{"formula": "ZrSn2PtSe8", "sg": "C2", "xc": "rVV10", "remark": "without LO-TO splitting", "highest Γ-point phonon frequency [1/cm]": 220}
{"formula": "HfTiNiSi2", "sg": "I-4m2", "xc": "PBEsol", "remark": "without LO-TO splitting", "highest Γ-point phonon frequency [1/cm]": 518}